Simulation summary

formula, symmetry, method, shear elastic modulus [GPa], E-modulus [GPa]
Ru2Pt, I4/mmm, DFT (r2SCAN), 178, 446
UFeRh2, "P4/mmm, No. 123", DFT (r2SCAN), 64, 171